DFT results

Calculations on the (101) surface of Fe$_8$Al (space group I4/mmm) (3 Fe termination above Fe$_2$Al) with r²SCAN yield a mean in-plane tensile surface stress of 1.8 N/m.

Calculations on F vacancy in Ag2HfF6 (space group P-62m) (site 3g at 0.66 0 0.5) with r2SCAN with HSE06 band edges yield a (+/−) CTL above the VBM of 3.56 eV and a (+/−) CTL below the CBM of 1.01 eV.

With r2SCAN with HSE06 band edges, we obtain for a Mg-on-vanadium antisite defect in alpha-Mg$_2$V$_2$O$_7$ (reduced coordinates (0.36, 0.74, 0.03), position 4e) (remark: further charges may be stable) a (2−/3−) CTL below the CBM of 1.25 eV.

Calculations on Yb substituting for Ca in CaZn$_2$As$_2$ (space group P$\bar{3}$m1) (Δμ at the growth limit of lowest defect ΔH$_f$) with r2SCAN with HSE06 band edges yield a formation energy in the +1 charge state with the Fermi level at the valence band maximum of -0.76 eV and a formation energy in the 0 charge state with the Fermi level at the valence band maximum of 0.05 eV.